First-principles data

r2SCAN+rVV10 predicts that a metal-ferroelectric-metal stack of (001)-oriented P4mm PbZr₀.₅Ti₀.₅O₃ and Cu(001) electrodes at zero bias (16 cation planes thick, ending in (Zr,Ti)O2 below and PbO above, ordered alloy, fcc Cu strained to fit the film, single domain, polarized away from the top interface) (remark: the same calculation in HSE06 missed its lab check; an interface reacted) has an electron barrier (interface that the polarization points away from) of 0.96 eV, an electron barrier (interface that the polarization points toward) of 0.36 eV, a hole barrier (interface that the polarization points away from) of 1.85 eV and a hole barrier (interface that the polarization points toward) of 2.45 eV.

LDA on r2SCAN+rVV10 geometries predicts that a metal-ferroelectric-metal stack of (001)-oriented P4mm PbZr₀.₅Ti₀.₅O₃ and Cr(001) electrodes at zero bias (16 cation planes thick, ending in (Zr,Ti)O2 below and PbO above, ordered alloy, bcc Cr strained to fit the film, abrupt single-domain model, polarized away from the top interface) (remark: the same calculation in HSE06 missed its lab check; sensitive to spin; carriers spilled into the film in r2SCAN+rVV10, so barriers and fields reflect a pinned band edge, not the interface; electrons in the film probably pin an interface's barrier) has an electron barrier (interface that the polarization points away from) of 0.14 eV, an electron barrier (interface that the polarization points toward) of -0.10 eV, a hole barrier (interface that the polarization points away from) of 2.20 eV and a hole barrier (interface that the polarization points toward) of 2.44 eV.

TASK on r2SCAN+rVV10 geometries gives an orthorhombic (Pca2_1) Hf₀.₅Zr₀.₅O₂(001) ferroelectric capacitor with N-terminated TiN(111) electrodes at zero bias (8 cation planes thick, ordered alloy, rock-salt TiN strained to fit the film, abrupt single-domain model, polarization counted from cubic fluorite, with 1/2 O added for each outermost cation at its top interface, polarized away from the top interface) (remark: the same calculation in HSE06 missed its lab check; an electrode reconstructed) an electron barrier (interface that the polarization points away from) of 3.65 eV, an electron barrier (interface that the polarization points toward) of 4.95 eV, a hole barrier (interface that the polarization points away from) of 1.73 eV and a hole barrier (interface that the polarization points toward) of 0.43 eV.

PBEsol on r2SCAN+rVV10 geometries predicts that a short-circuited metal-insulator-metal stack (metal: Ni(111), insulator: wurtzite Al₀.₆₇Sc₀.₃₃N(0001)) (8 cation planes thick, ordered alloy with zigzag chains of the rarer cation, fcc Ni strained to fit the film, abrupt single-domain model) (remark: the same calculation in HSE06 missed its lab check) has an electron barrier (interface that the polarization points away from) of 1.29 eV, an electron barrier (interface that the polarization points toward) of 1.39 eV, a hole barrier (interface that the polarization points away from) of 1.52 eV and a hole barrier (interface that the polarization points toward) of 1.42 eV.

TASK on r2SCAN+rVV10 geometries predicts that a shorted capacitor of polar (Pca21) Hf0.5Zr0.5O2 (111) between Ru(0001) electrodes (6 cation planes thick, ordered alloy, hcp Ru strained to fit the film, abrupt single-domain model, polarization counted from cubic fluorite, with Ta in place of the metal of the electrode's first plane at its top interface, polarized away from the top interface) (remark: the same calculation in HSE06 missed its lab check; an electrode reconstructed) has an electron barrier (interface that the polarization points away from) of 1.58 eV, an electron barrier (interface that the polarization points toward) of 2.41 eV, a hole barrier (interface that the polarization points away from) of 3.73 eV and a hole barrier (interface that the polarization points toward) of 2.90 eV.

LDA on r2SCAN+rVV10 geometries predicts that an orthorhombic (Pca2_1) ZrO₂(001) ferroelectric capacitor with W(110) electrodes at zero bias (8 cation planes thick, bcc W strained to fit the film, abrupt single-domain model, polarization counted from cubic fluorite, with 1/2 O added and 1/2 H added for each outermost cation at its top interface, polarized toward the top interface) (remark: the same calculation in HSE06 missed its lab check) has an electron barrier (interface that the polarization points away from) of 1.26 eV, an electron barrier (interface that the polarization points toward) of 1.08 eV, a hole barrier (interface that the polarization points away from) of 2.57 eV and a hole barrier (interface that the polarization points toward) of 2.75 eV.

PBEsol on r2SCAN+rVV10 geometries predicts that a capacitor stack at 0 V (film: wurtzite AlN (0001), both electrodes: Ru (0001)) (16 cation planes thick, hcp Ru strained to fit the film, abrupt single-domain model) (remark: the same calculation in HSE06 missed its lab check; sensitive to the k-mesh) has an electron barrier (interface that the polarization points away from) of 2.54 eV, an electron barrier (interface that the polarization points toward) of 2.70 eV, a hole barrier (interface that the polarization points away from) of 1.68 eV and a hole barrier (interface that the polarization points toward) of 1.53 eV.

PBEsol on r2SCAN+rVV10 geometries gives the short-circuited HfN(111)/wz-ZnO(0001)/HfN(111) heterostructure with each electrode terminated by its N plane (8 cation planes thick, rock-salt HfN strained to fit the film, abrupt single-domain model) (remark: the same calculation in HSE06 missed its lab check; an electrode reconstructed; sensitive to the k-mesh; carriers spilled into the film in r2SCAN+rVV10, so barriers and fields reflect a pinned band edge, not the interface) an electron barrier (interface that the polarization points away from) of -1.31 eV, an electron barrier (interface that the polarization points toward) of -0.47 eV, a hole barrier (interface that the polarization points away from) of 2.01 eV and a hole barrier (interface that the polarization points toward) of 1.18 eV.

LDA on r2SCAN+rVV10 geometries predicts that an orthorhombic (Pca2_1) HfO₂(001) ferroelectric capacitor with W(110) electrodes at zero bias (8 cation planes thick, bcc W strained to fit the film, abrupt single-domain model, polarization counted from cubic fluorite, with 1/2 O added for each outermost cation at its top interface, polarized toward the top interface) (remark: the same calculation in HSE06 missed its lab check) has an electron barrier (interface that the polarization points away from) of 1.49 eV, an electron barrier (interface that the polarization points toward) of 1.78 eV, a hole barrier (interface that the polarization points away from) of 2.82 eV and a hole barrier (interface that the polarization points toward) of 2.52 eV.

PBEsol on r2SCAN+rVV10 geometries predicts that a metal-ferroelectric-metal stack of (001)-oriented P4mm KNbO₃ and V(001) electrodes at zero bias (17 cation planes thick, ending in KO, bcc V strained to fit the film, started as one domain, polarity named as it started) (remark: the same calculation in HSE06 missed its lab check; the electrode is strained by up to 5.8%; the film split into two opposed domains, so its polarization and field are only means; sensitive to the k-mesh; carriers spilled into the film in r2SCAN+rVV10, so barriers and fields reflect a pinned band edge, not the interface; rough, as the potential in the film isn't linear) has an electron barrier (interface that the polarization points away from) of -0.48 eV, an electron barrier (interface that the polarization points toward) of -0.49 eV, a hole barrier (interface that the polarization points away from) of 2.00 eV and a hole barrier (interface that the polarization points toward) of 2.01 eV.

r2SCAN+rVV10 predicts that a metal-ferroelectric-metal stack of (001)-oriented P4mm KNbO₃ and Au(001) electrodes at zero bias (16 cation planes thick, ending in NbO2 below and KO above, fcc Au strained to fit the film, abrupt single-domain model, polarized toward the top interface, reached by spontaneous reversal from the opposite polarity) (remark: the same calculation in HSE06 missed its lab check; sensitive to the k-mesh; a band edge is near the Fermi level in r2SCAN+rVV10, so carriers may spill into the film) has an electron barrier (interface that the polarization points away from) of 0.21 eV, an electron barrier (interface that the polarization points toward) of 1.49 eV, a hole barrier (interface that the polarization points away from) of 1.78 eV and a hole barrier (interface that the polarization points toward) of 0.50 eV.

LDA on r2SCAN+rVV10 geometries gives a metal-ferroelectric-metal stack of (001)-oriented P4mm BaTiO₃ and Al(001) electrodes at zero bias (16 cation planes thick, ending in TiO2 below and BaO above, fcc Al strained to fit the film, started as one domain, polarized toward the top interface, polarity named as it started) (remark: the same calculation in HSE06 missed its lab check; the film split into two opposed domains, so its polarization and field are only means; an electrode reconstructed; carriers spilled into the film in r2SCAN+rVV10, so barriers and fields reflect a pinned band edge, not the interface; rough, as the potential in the film isn't linear) an electron barrier (interface that the polarization points away from) of -0.22 eV, an electron barrier (interface that the polarization points toward) of -0.61 eV, a hole barrier (interface that the polarization points away from) of 1.93 eV and a hole barrier (interface that the polarization points toward) of 2.31 eV.

PBEsol with a finer k-mesh on r2SCAN+rVV10 geometries gives a short-circuited metal-insulator-metal stack (metal: Rh(111), insulator: wurtzite Ga₀.₆₇Sc₀.₃₃N(0001)) (8 cation planes thick, ordered alloy with zigzag chains of the rarer cation, fcc Rh strained to fit the film, abrupt single-domain model) (remark: the same calculation in HSE06 missed its lab check) an electron barrier (interface that the polarization points away from) of 1.61 eV, an electron barrier (interface that the polarization points toward) of 1.89 eV, a hole barrier (interface that the polarization points away from) of 1.45 eV and a hole barrier (interface that the polarization points toward) of 1.16 eV.

PBEsol with a finer k-mesh on r2SCAN+rVV10 geometries gives a polar orthorhombic Hf₀.₅Zr₀.₅O₂(111) thin film (space group Pca2_1) with rhodium (111) top and bottom electrodes shorted together (10 cation planes thick, ordered alloy, fcc Rh strained to fit the film, abrupt single-domain model, polarization counted from cubic fluorite) (remark: the same calculation in HSE06 missed its lab check) an electron barrier (interface that the polarization points away from) of 1.81 eV, an electron barrier (interface that the polarization points toward) of 1.90 eV, a hole barrier (interface that the polarization points away from) of 2.21 eV and a hole barrier (interface that the polarization points toward) of 2.13 eV.

HSE06 band edges on the r2SCAN+rVV10 line-up gives a shorted capacitor of tetragonal (P4mm) BaTiO3 (001) between Pt(001) electrodes (17 cation planes thick, ending in BaO, fcc Pt strained to fit the film, abrupt single-domain model, with La in place of all the outermost cations at its top interface, polarized away from the top interface, reached by spontaneous reversal from the opposite polarity) (remark: this method missed its lab check) an electron barrier (interface that the polarization points away from) of 1.43 eV, an electron barrier (interface that the polarization points toward) of 1.59 eV, a hole barrier (interface that the polarization points away from) of 1.91 eV and a hole barrier (interface that the polarization points toward) of 1.74 eV.

HSE06 band edges on the r2SCAN+rVV10 line-up predicts that an orthorhombic (Pca2_1) Hf₀.₅Zr₀.₅O₂(001) ferroelectric capacitor with Ta-terminated TaN(111) electrodes at zero bias (8 cation planes thick, ordered alloy, rock-salt TaN strained to fit the film, abrupt single-domain model, polarization counted from cubic fluorite, with 1/2 O added and 1/2 H added for each outermost cation at its top interface, polarized away from the top interface) (remark: this method missed its lab check; an electrode reconstructed) has an electron barrier (interface that the polarization points away from) of 0.71 eV, an electron barrier (interface that the polarization points toward) of 2.20 eV, a hole barrier (interface that the polarization points away from) of 5.09 eV and a hole barrier (interface that the polarization points toward) of 3.59 eV.